When one NO molecule on free-standing graphene with a six-atom pore (one ring) is calculated with HSE06-D3(BJ) on r2SCAN+rVV10 geometries (remark: r2SCAN+rVV10 missed its lab check on the few such cases measured; one such state, which may not be the lowest), the energy relative to the free gas (dissociated and chemisorbed) is -7.85 eV.